crystal & symmetry & functional & result \\
\hline
monoclinic HfZr$_{2}$N$_{2}$ & P2/m & r²SCAN & average distance from Hf to its 3 nearest neighbors 2.256 angstrom; average distance from Zr to its 3 nearest neighbors 2.302 angstrom \\
Hf2ZrTi5N4 & Amm2 & GGA-PBEsol & average distance from Hf to its 3 nearest neighbors 2.183 angstrom \\